compound & symmetry & case & method & remark & result \\
\hline
Sc$_2$SnO$_2$ & I4/mmm & - & LDA & - & density of states within about 0.2 eV of the Fermi energy 0.197 states/eV per atom; Hill shear modulus 35.23 GPa; Young's modulus E in the Hill approximation 92.88 GPa; second-order elastic constant C$_{11}$ 167.7 GPa; second-order elastic constant C$_{12}$ 86.71 GPa; second-order elastic constant C$_{13}$ 37.64 GPa \\
Ti$_2$RhN & R$\bar{3}$m & - & PBEsol & - & density of states within about 0.2 eV of the Fermi energy 0.799 states/eV per atom; mean magnitude of the group velocity on the Fermi surface 3.013 10⁵ m/s \\
(001) Ag$_4$Al$_5$ surface & P$\bar{1}$ & t$_{film}$ = 13.5 Å & r²SCAN & doubtful & density of states within about 0.2 eV of the Fermi energy 0.302 states/eV per atom \\
MgNiSi & Pnma & (010) surface, 5.9 Å film & r²SCAN & - & density of states within about 0.2 eV of the Fermi energy 0.386 states/eV per atom \\
(100) SrAgAl$_2$Si surface & Imm2 & t$_{film}$ = 8.4 Å & r²SCAN+SOC & - & density of states within about 0.2 eV of the Fermi energy 0.398 states/eV per atom \\
(11$\bar{2}$0) MgHf$_2$C surface & R$\bar{3}$m & t$_{film}$ = 9.8 Å & PBEsol & - & density of states within about 0.2 eV of the Fermi energy 0.721 states/eV per atom \\
(010) Ba$_3$CaMg surface & Cmcm & t$_{film}$ = 12.1 Å & r²SCAN & - & density of states within about 0.2 eV of the Fermi energy 1.500 states/eV per atom \\
(010) Mg$_2$Pt$_3$Al surface & Cmmm & t$_{film}$ = 6.2 Å & v2-sregTM & doubtful & density of states within about 0.2 eV of the Fermi energy 0.342 states/eV per atom \\
(10$\bar{1}$1) TaNiSi surface & R$\bar{3}$m & t$_{film}$ = 6.6 Å & PBEsol & - & density of states within about 0.2 eV of the Fermi energy 0.924 states/eV per atom \\
Hf$_2$Ru$_6$C & Fm$\bar{3}$m & - & r²SCAN+SOC & - & density of states within about 0.2 eV of the Fermi energy 0.879 states/eV per atom \\
(100) Ba$_2$MnO$_4$ surface & I4/mmm & t$_{film}$ = 9.8 Å & HSE06 & not the ground state & density of states within about 0.2 eV of the Fermi energy 0.054 states/eV per atom; spin polarisation in the vicinity of the Fermi level -20.53 %; highest spin moment of any atom 3.151 Bohr magnetons \\
(110) TiVO$_4$ surface & Pmc2$_1$ & t$_{film}$ = 10.4 Å & PBEsol & - & density of states within about 0.2 eV of the Fermi energy 0.217 states/eV per atom; spin polarisation in the vicinity of the Fermi level 93.49 %; highest spin moment of any atom 0.839 Bohr magnetons \\
(100) La$_2$Ni$_4$P$_3$ surface & I$\bar{4}$m2 & t$_{film}$ = 3.9 Å & r²SCAN+rVV10 & - & density of states within about 0.2 eV of the Fermi energy 0.955 states/eV per atom \\
Ca$_2$AlSi & - & (010) surface slab, thickness ≈ 11 Å, indices referred to the ordered cell & PBEsol & - & density of states within about 0.2 eV of the Fermi energy 0.492 states/eV per atom \\
MoPtPd & - & (110) surface slab, approximately 11 Å thick, indexed in the ordered unit cell, with Ag on the outermost Pd sites & SG4 & - & density of states within about 0.2 eV of the Fermi energy 0.682 states/eV per atom \\
(110) MgSc$_2$Fe surface & P4/mmm & t$_{film}$ = 4.4 Å & PBEsol & - & density of states within about 0.2 eV of the Fermi energy 1.458 states/eV per atom; spin polarisation in the vicinity of the Fermi level -0.29 %; highest spin moment of any atom 0.725 Bohr magnetons \\
IrRhCoCu & P3m1 & - & PBEsol & - & density of states within about 0.2 eV of the Fermi energy 0.991 states/eV per atom; mean magnitude of the group velocity on the Fermi surface 3.385 10⁵ m/s; spin polarisation in the vicinity of the Fermi level 16.25 %; Hill shear modulus 110.2 GPa; Young's modulus E in the Hill approximation 288.9 GPa; second-order elastic constant C$_{11}$ 463.3 GPa \\
(100) HfTi$_2$Ge$_2$ surface & P4/mbm & t$_{film}$ = 10.4 Å & HSE06 & - & density of states within about 0.2 eV of the Fermi energy 0.626 states/eV per atom \\
Rh3Si & I4/mcm & - & PBEsol & - & density of states within about 0.2 eV of the Fermi energy 0.828 states/eV per atom; Hill shear modulus 102.1 GPa; Young's modulus E in the Hill approximation 271.8 GPa; second-order elastic constant C$_{11}$ 407.2 GPa; second-order elastic constant C$_{12}$ 177.6 GPa; second-order elastic constant C$_{13}$ 202.4 GPa \\
Nb$_2$Co$_3$Sn & - & (10$\bar{1}$0) surface slab, approximately 9 Å thick, indexed in the ordered unit cell, with Ni on the outermost Co sites & PBEsol & - & density of states within about 0.2 eV of the Fermi energy 1.256 states/eV per atom \\
TeSe & P212121 & (001) surface, 11.0 Å film & r²SCAN & doubtful & density of states within about 0.2 eV of the Fermi energy 0.256 states/eV per atom \\
(010) WSi$_2$C$_3$ surface & Imm2 & t$_{film}$ = 19.1 Å & HLE17 & - & density of states within about 0.2 eV of the Fermi energy 0.303 states/eV per atom \\
(001) SrNi$_4$P$_2$ surface & P4$_2$/mnm & t$_{film}$ = 3.5 Å & HSE06 & doubtful & density of states within about 0.2 eV of the Fermi energy 0.539 states/eV per atom \\
Pt$_2$Ag$_5$ & C2/m & - & r²SCAN & - & density of states within about 0.2 eV of the Fermi energy 0.296 states/eV per atom \\